Ta$_4$Nb$_5$ (P-3m1), using the Ta$_4$W$_5$ cell parameters; HISS; near-Fermi-level density of states (DOS, window half-width ≈ 0.2 eV): 1.013 states/eV per atom
BaNiBiO$_6$ (P312); r2SCAN meta-GGA; near-Fermi-level density of states (DOS, window half-width ≈ 0.2 eV): 0.832 states/eV per atom; spin polarisation of the electronic states near the Fermi level: -97.18 %; maximum atom-resolved spin moment: 0.162 Bohr magnetons
FeS (P4/nmm), under uniaxial strain of -2% in the [100] direction; DFT-LDA; near-Fermi-level density of states (DOS, window half-width ≈ 0.2 eV): 0.528 states/eV per atom; average electron speed at the Fermi level: 3.144 10⁵ m/s; energy relative to the unstrained structure: 1.762 meV atom⁻¹; uniaxial stress σ (positive in tension): -1.551 GPa
SrAu$_2$AgZn$_2$ (P-3m1); HSE06 hybrid DFT; near-Fermi-level density of states (DOS, window half-width ≈ 0.2 eV): 0.366 states/eV per atom
OsOI$_2$ (Immm); r2SCAN+D3(BJ); near-Fermi-level density of states (DOS, window half-width ≈ 0.2 eV): 0.360 states/eV per atom; average electron speed at the Fermi level: 5.946 10⁵ m/s
BaVN3 (Cmcm); DFT (PBEsol); near-Fermi-level density of states (DOS, window half-width ≈ 0.2 eV): 0.239 states/eV per atom
La4PtIn3 (Pmm2); HSE06 hybrid DFT; near-Fermi-level density of states (DOS, window half-width ≈ 0.2 eV): 0.626 states/eV per atom
TiP-type ZrAs (P63/mmc), +5.4% shear strain between [11-20] and [0001]; DFT (PBEsol); near-Fermi-level density of states (DOS, window half-width ≈ 0.2 eV): 0.305 states/eV per atom; energy relative to the unstrained structure: 21.88 meV atom⁻¹; shearing stress (τ): 6.504 GPa
PtAg3 (Pm-3m); SCAN (remark: doubtful); near-Fermi-level density of states (DOS, window half-width ≈ 0.2 eV): 0.264 states/eV per atom
VMn$_2$Si (Fm-3m), at p = 7.5 GPa; r2SCAN meta-GGA; near-Fermi-level density of states (DOS, window half-width ≈ 0.2 eV): 0.737 states/eV per atom; average electron speed at the Fermi level: 2.713 10⁵ m/s
NiCuN (P4/nmm), at p = 12 GPa; DFT (PBEsol); near-Fermi-level density of states (DOS, window half-width ≈ 0.2 eV): 0.447 states/eV per atom
Ta2Ag (I4/mmm); HSE06 hybrid DFT; near-Fermi-level density of states (DOS, window half-width ≈ 0.2 eV): 0.506 states/eV per atom; average electron speed at the Fermi level: 6.137 10⁵ m/s
Ba$_2$Zn$_3$ (P-3m1); LDA (VWN); near-Fermi-level density of states (DOS, window half-width ≈ 0.2 eV): 0.855 states/eV per atom
Ba$_2$PtZnN (P4/mmm); DFT-LDA; near-Fermi-level density of states (DOS, window half-width ≈ 0.2 eV): 0.697 states/eV per atom
RuCu$_4$ (R-3m); r2SCAN meta-GGA; near-Fermi-level density of states (DOS, window half-width ≈ 0.2 eV): 0.653 states/eV per atom
WNbS$_4$ (P-6m2); HSE06+D3(BJ); near-Fermi-level density of states (DOS, window half-width ≈ 0.2 eV): 0.335 states/eV per atom
HfAuPtZn (F-43m); DFT (PBEsol); near-Fermi-level density of states (DOS, window half-width ≈ 0.2 eV): 0.473 states/eV per atom; average electron speed at the Fermi level: 6.916 10⁵ m/s; VRH shear modulus G: 15.29 GPa; Hill-averaged Young's modulus: 44.57 GPa; ħω_p (directional average): 6.145 eV; direction-averaged ρλ: 9.611 10⁻¹⁶ Ω m²
Rh2NiAl (P4/mmm); DFT (PBEsol); near-Fermi-level density of states (DOS, window half-width ≈ 0.2 eV): 0.947 states/eV per atom; average electron speed at the Fermi level: 2.757 10⁵ m/s; VRH shear modulus G: 89.20 GPa; Hill-averaged Young's modulus: 237.3 GPa; second-order elastic constant C$_{11}$: 399.9 GPa; second-order elastic constant C$_{12}$: 88.40 GPa
HfTa$_2$N (P4/nmm); r2SCAN meta-GGA; near-Fermi-level density of states (DOS, window half-width ≈ 0.2 eV): 0.612 states/eV per atom
RhPt$_2$Sn (P4/mmm); optB88-vdW; near-Fermi-level density of states (DOS, window half-width ≈ 0.2 eV): 0.721 states/eV per atom; average electron speed at the Fermi level: 2.778 10⁵ m/s
Y$_2$NiCu (Amm2), using the La$_2$NiCu cell parameters; r2SCAN meta-GGA; near-Fermi-level density of states (DOS, window half-width ≈ 0.2 eV): 0.769 states/eV per atom; average electron speed at the Fermi level: 3.668 10⁵ m/s; ħω_p (directional average): 3.503 eV; direction-averaged ρλ: 16.95 10⁻¹⁶ Ω m²
TiNb4 (R-3m); r2SCAN+SOC; near-Fermi-level density of states (DOS, window half-width ≈ 0.2 eV): 1.406 states/eV per atom
purple plague (AuAl2) (Fm-3m), -0.5% biaxial strain in the (111) plane; HSE06 hybrid DFT; near-Fermi-level density of states (DOS, window half-width ≈ 0.2 eV): 0.264 states/eV per atom; average electron speed at the Fermi level: 12.43 10⁵ m/s; energy relative to the unstrained structure: 0.396 meV atom⁻¹; mean in-plane stress σ$_∥$ (positive = tensile): -0.715 GPa
BaPtSn$_3$ (I4mm), using the BaPtGe$_3$ cell parameters; HSE06 hybrid DFT; near-Fermi-level density of states (DOS, window half-width ≈ 0.2 eV): 0.240 states/eV per atom
In$_2$Ga$_2$N$_3$Sb (R3m), at p = 4 GPa; HSE06 hybrid DFT; near-Fermi-level density of states (DOS, window half-width ≈ 0.2 eV): 0.087 states/eV per atom
SrLaCuGa (F-43m); HSE06 hybrid DFT; near-Fermi-level density of states (DOS, window half-width ≈ 0.2 eV): 0.656 states/eV per atom; average electron speed at the Fermi level: 4.448 10⁵ m/s; VRH shear modulus G: 23.20 GPa; Hill-averaged Young's modulus: 58.80 GPa; second-order elastic constant C$_{11}$: 66.10 GPa; second-order elastic constant C$_{12}$: 30.03 GPa
Mg4ZrAg (P4/mmm); DFT-LDA; near-Fermi-level density of states (DOS, window half-width ≈ 0.2 eV): 0.546 states/eV per atom
Hf2NiAg (Fm-3m); DFT (PBEsol); near-Fermi-level density of states (DOS, window half-width ≈ 0.2 eV): 1.116 states/eV per atom; average electron speed at the Fermi level: 3.510 10⁵ m/s
VNi (P4/mmm); r2SCAN meta-GGA; near-Fermi-level density of states (DOS, window half-width ≈ 0.2 eV): 0.848 states/eV per atom; average electron speed at the Fermi level: 3.845 10⁵ m/s
NbVPt2 (P4/mmm); MS-B86bl; near-Fermi-level density of states (DOS, window half-width ≈ 0.2 eV): 0.583 states/eV per atom; average electron speed at the Fermi level: 5.260 10⁵ m/s
CaLaPd$_2$As$_2$ (P-3m1), +3.6% axial strain along [11-20] at fixed cross-section; DFT (PBEsol); near-Fermi-level density of states (DOS, window half-width ≈ 0.2 eV): 0.399 states/eV per atom; energy relative to the unstrained structure: 14.00 meV atom⁻¹; uniaxial stress σ (positive in tension): 5.743 GPa
ZrRh$_2$Cu (P4/mmm); HSE06 hybrid DFT; near-Fermi-level density of states (DOS, window half-width ≈ 0.2 eV): 0.428 states/eV per atom; average electron speed at the Fermi level: 5.248 10⁵ m/s; VRH shear modulus G: 88.71 GPa; Hill-averaged Young's modulus: 231.5 GPa; second-order elastic constant C$_{11}$: 283.1 GPa; second-order elastic constant C$_{12}$: 143.4 GPa